First-principles data

AlInGaScO6 in Cm; GGA-PBE; enthalpy of mixing ΔH_mix from the Cm end members Sc2InAlO6 and Ga2InAlO6 -48.91 meV per atom